{"formula": "F8 Pb3 Sr1", "sg": "I4/mmm", "xc": "r2SCAN shifted to the HSE06 gap + SOC", "refractive index at long wavelengths": 1.75, "electronic permittivity": 3.06, "refractive index at 589 nm": 1.78, "birefringence at long wavelengths": 0.000, "birefringence at 589 nm": 0.000, "Abbe number": 35}
{"formula": "(N2H6)(AsF3)F2", "sg": "Ama2", "xc": "r2SCAN+rVV10 shifted to the HSE06 gap", "refractive index at long wavelengths": 1.54, "electronic permittivity": 2.38, "refractive index at 589 nm": 1.56, "birefringence at long wavelengths": 0.043, "birefringence at 589 nm": 0.047, "Abbe number": 62}
{"formula": "Sr3CaO4", "sg": "Cmmm", "xc": "r2SCAN shifted to the HSE06 gap", "refractive index at long wavelengths": 1.83, "electronic permittivity": 3.33, "refractive index at 589 nm": 1.86, "birefringence at long wavelengths": 0.000, "birefringence at 589 nm": 0.000, "Abbe number": 38}
{"formula": "Cs3SmSb2O6", "sg": "P-3m1", "xc": "r2SCAN shifted to the HSE06 gap", "refractive index at long wavelengths": 1.88, "electronic permittivity": 3.55, "refractive index at 589 nm": 1.94, "birefringence at long wavelengths": 0.071, "birefringence at 589 nm": 0.085, "Abbe number": 22}
{"formula": "B2 Ba1 Hg2 O6", "sg": "P-1", "xc": "r2SCAN shifted to the HSE06 gap", "refractive index at long wavelengths": 1.90, "electronic permittivity": 3.62, "refractive index at 589 nm": 1.96, "birefringence at long wavelengths": 0.300, "birefringence at 589 nm": 0.349, "Abbe number": 23}
{"formula": "Cl4 Ga1 K1", "sg": "Pnna", "xc": "r2SCAN+rVV10 shifted to the HSE06 gap", "refractive index at long wavelengths": 1.65, "electronic permittivity": 2.73, "refractive index at 589 nm": 1.67, "birefringence at long wavelengths": 0.008, "birefringence at 589 nm": 0.009, "Abbe number": 47}
{"formula": "LiLu(CO3)2", "sg": "R-3", "xc": "r2SCAN shifted to the HSE06 gap", "refractive index at long wavelengths": 1.70, "electronic permittivity": 2.88, "refractive index at 589 nm": 1.71, "birefringence at long wavelengths": 0.182, "birefringence at 589 nm": 0.190, "Abbe number": 65}
{"formula": "Br6 Pt1 Sr1", "sg": "C2/c", "xc": "r2SCAN+rVV10 shifted to the HSE06 gap", "refractive index at long wavelengths": 2.29, "electronic permittivity": 5.25, "refractive index at 589 nm": 2.56, "birefringence at long wavelengths": 0.100, "birefringence at 589 nm": 0.247, "onset of direct absorption at 1 per μm [eV]": 2.49}
{"formula": "Al2 As1 Bi1", "sg": "I-42d", "xc": "r2SCAN shifted to the HSE06 gap + SOC", "refractive index at long wavelengths": 3.33, "electronic permittivity": 11.1, "refractive index at 589 nm": 4.19, "birefringence at long wavelengths": 0.013, "birefringence at 589 nm": 0.035, "onset of direct absorption at 1 per μm [eV]": 1.27}
{"formula": "Li1 S1 Se1 Ta1", "sg": "P6_3mc", "xc": "r2SCAN shifted to the HSE06 gap", "refractive index at long wavelengths": 3.32, "electronic permittivity": 11.0, "refractive index at 589 nm": 4.44, "birefringence at long wavelengths": 0.689, "birefringence at 589 nm": 1.785, "onset of direct absorption at 1 per μm [eV]": 1.99}
{"formula": "NaGeS2", "sg": "P2/m", "xc": "r2SCAN shifted to the HSE06 gap", "refractive index at long wavelengths": 2.18, "electronic permittivity": 4.77, "refractive index at 589 nm": 2.33, "birefringence at long wavelengths": 0.116, "birefringence at 589 nm": 0.136, "onset of direct absorption at 1 per μm [eV]": 2.36}
{"formula": "F8 Li5 Ni1", "sg": "Cmmm", "xc": "r2SCAN+U shifted to the HSE06 gap", "refractive index at long wavelengths": 1.48, "electronic permittivity": 2.19, "refractive index at 589 nm": 1.50, "birefringence at long wavelengths": 0.105, "birefringence at 589 nm": 0.120, "Abbe number": 37}
{"formula": "Cl3 K1 Tc1", "sg": "C2/c", "xc": "r2SCAN+rVV10 shifted to the HSE06 gap", "refractive index at long wavelengths": 1.98, "electronic permittivity": 3.91, "refractive index at 589 nm": 2.04, "birefringence at long wavelengths": 0.228, "birefringence at 589 nm": 0.279, "Abbe number": 19}
{"formula": "C22H14Cl2O", "sg": "Pc", "xc": "r2SCAN+rVV10 shifted to the HSE06 gap", "refractive index at long wavelengths": 1.92, "electronic permittivity": 3.69, "refractive index at 589 nm": 2.04, "birefringence at long wavelengths": 0.256, "birefringence at 589 nm": 0.325, "Abbe number": 8.4}
{"formula": "Ba1 Br6 K1 La1", "sg": "P-31c", "xc": "r2SCAN+rVV10 shifted to the HSE06 gap", "refractive index at long wavelengths": 1.70, "electronic permittivity": 2.89, "refractive index at 589 nm": 1.73, "birefringence at long wavelengths": 0.020, "birefringence at 589 nm": 0.021, "Abbe number": 35}
{"formula": "Np2 Rb2 S6 Zn1", "sg": "C2/m", "xc": "r2SCAN+rVV10 shifted to the HSE06 gap", "refractive index at long wavelengths": 2.20, "electronic permittivity": 4.84, "refractive index at 589 nm": 2.35, "birefringence at long wavelengths": 0.253, "birefringence at 589 nm": 0.361, "onset of direct absorption at 1 per μm [eV]": 2.47}